First-principles data

zirconium niobium nitride ZrNb2N2 in P63/mmc; r²SCAN; crystal density 7.80 g cm⁻³; decomposition energy ΔE_d (compound minus competing phases) 127 meV/atom; cohesive energy 6.91 eV per atom; N(E_F) 0.31 per eV per atom
tungsten gold phosphide W2Au3P5 in R-3m; r2SCAN+rVV10; crystal density 10.89 g cm⁻³; decomposition energy ΔE_d (compound minus competing phases) 186 meV/atom; cohesive energy 4.69 eV per atom; N(E_F) 0.33 per eV per atom
Ag3 Ge1 In1 O5 in Pna21; r²SCAN; crystal density 6.54 g cm⁻³; decomposition energy ΔE_d (compound minus competing phases) 101 meV/atom; cohesive energy 3.90 eV per atom
lithium silver vanadium oxide LiAg2VO4 in P21/c; r²SCAN; crystal density 5.19 g cm⁻³; decomposition energy ΔE_d (compound minus competing phases) 22 meV/atom; cohesive energy 4.59 eV per atom
manganese palladium germanide MnPdGe2 in P21/m; r²SCAN; crystal density 7.94 g cm⁻³; decomposition energy ΔE_d (compound minus competing phases) 34 meV/atom; cohesive energy 4.04 eV per atom; N(E_F) 0.29 per eV per atom
YHfSnN3 in C2/m; r2SCAN+rVV10; crystal density 7.09 g cm⁻³; decomposition energy ΔE_d (compound minus competing phases) 170 meV/atom; cohesive energy 6.10 eV per atom
Ba1 Ge2 O4 in P21/c; r²SCAN; crystal density 4.86 g cm⁻³; decomposition energy ΔE_d (compound minus competing phases) 72 meV/atom; cohesive energy 5.14 eV per atom
magnesium cobalt selenide Mg2CoSe3 in Cmc21; r2SCAN+U; crystal density 3.80 g cm⁻³